{"formula": "EuFe4Sb12", "sg": "Im-3", "xc": "r²SCAN", "mean Bader basin volume V_Bader of Eu [Å³]": 20.4, "mean Bader basin volume V_Bader of Fe [Å³]": 13.5, "mean Bader basin volume V_Bader of Sb [Å³]": 26.2}
{"formula": "LaSF (lanthanum fluoride sulfide)", "sg": "P63/mmc", "xc": "r²SCAN", "mean Bader basin volume V_Bader of La [Å³]": 20.3, "mean Bader basin volume V_Bader of S [Å³]": 35.3, "mean Bader basin volume V_Bader of F [Å³]": 14.9}
{"formula": "Ba2BiTaS6", "sg": "C2/m", "xc": "r²SCAN+rVV10", "mean Bader basin volume V_Bader of Ba [Å³]": 27.3, "mean Bader basin volume V_Bader of Bi [Å³]": 20.4, "mean Bader basin volume V_Bader of Ta [Å³]": 11.9, "mean Bader basin volume V_Bader of S [Å³]": 28.7}
{"formula": "CsRbNaF3", "sg": "P21/m", "xc": "r²SCAN", "mean Bader basin volume V_Bader of Cs [Å³]": 34.1, "mean Bader basin volume V_Bader of Rb [Å³]": 26.0, "mean Bader basin volume V_Bader of Na [Å³]": 8.6, "mean Bader basin volume V_Bader of F [Å³]": 17.6}
{"formula": "HgZn(AsO4)(OH)", "sg": "Pnma", "xc": "r²SCAN", "mean Bader basin volume V_Bader of Hg [Å³]": 19.0, "mean Bader basin volume V_Bader of Zn [Å³]": 8.6, "mean Bader basin volume V_Bader of H [Å³]": 1.9, "mean Bader basin volume V_Bader of As [Å³]": 7.8, "mean Bader basin volume V_Bader of O [Å³]": 13.5}
{"formula": "Mg5PdPb", "sg": "P4/mmm", "xc": "r²SCAN", "mean Bader basin volume V_Bader of Mg [Å³]": 8.3, "mean Bader basin volume V_Bader of Pd [Å³]": 55.5, "mean Bader basin volume V_Bader of Pb [Å³]": 54.3}
{"formula": "La2Ru2Zn", "sg": "C2/c", "xc": "r²SCAN", "mean Bader basin volume V_Bader of La [Å³]": 22.4, "mean Bader basin volume V_Bader of Ru [Å³]": 23.0, "mean Bader basin volume V_Bader of Zn [Å³]": 17.7}
{"formula": "LaPdAg", "sg": "P-62m", "xc": "r²SCAN", "mean Bader basin volume V_Bader of La [Å³]": 22.3, "mean Bader basin volume V_Bader of Pd [Å³]": 23.5, "mean Bader basin volume V_Bader of Ag [Å³]": 22.7}
{"formula": "CsBa2YCl8", "sg": "P2/m", "xc": "r²SCAN+rVV10", "mean Bader basin volume V_Bader of Cs [Å³]": 35.9, "mean Bader basin volume V_Bader of Ba [Å³]": 27.7, "mean Bader basin volume V_Bader of Y [Å³]": 14.3, "mean Bader basin volume V_Bader of Cl [Å³]": 33.1}
{"formula": "Pd7Ag3", "sg": "C2/m", "xc": "r²SCAN", "mean Bader basin volume V_Bader of Pd [Å³]": 15.8, "mean Bader basin volume V_Bader of Ag [Å³]": 15.0}
{"formula": "InSb3", "sg": "Amm2", "xc": "r²SCAN+rVV10", "mean Bader basin volume V_Bader of In [Å³]": 24.2, "mean Bader basin volume V_Bader of Sb [Å³]": 31.3}
{"formula": "SrCaRu2Ge2", "sg": "P4mm", "xc": "r²SCAN", "mean Bader basin volume V_Bader of Sr [Å³]": 21.1, "mean Bader basin volume V_Bader of Ca [Å³]": 15.9, "mean Bader basin volume V_Bader of Ru [Å³]": 20.0, "mean Bader basin volume V_Bader of Ge [Å³]": 27.3}
{"formula": "NaPbO(AsO4)", "sg": "C2/c", "xc": "r²SCAN", "mean Bader basin volume V_Bader of Na [Å³]": 8.9, "mean Bader basin volume V_Bader of Pb [Å³]": 13.8, "mean Bader basin volume V_Bader of As [Å³]": 7.8, "mean Bader basin volume V_Bader of O [Å³]": 15.8}
{"formula": "BaPt6Ga12", "sg": "R-3m", "xc": "r²SCAN", "mean Bader basin volume V_Bader of Ba [Å³]": 25.9, "mean Bader basin volume V_Bader of Pt [Å³]": 22.1, "mean Bader basin volume V_Bader of Ga [Å³]": 14.5}
{"formula": "Sc3PS2", "sg": "P-3m1", "xc": "r²SCAN", "mean Bader basin volume V_Bader of Sc [Å³]": 10.7, "mean Bader basin volume V_Bader of P [Å³]": 26.3, "mean Bader basin volume V_Bader of S [Å³]": 25.1}
{"formula": "Y2AuGe", "sg": "Amm2", "xc": "r²SCAN", "mean Bader basin volume V_Bader of Y [Å³]": 16.4, "mean Bader basin volume V_Bader of Au [Å³]": 32.3, "mean Bader basin volume V_Bader of Ge [Å³]": 30.0}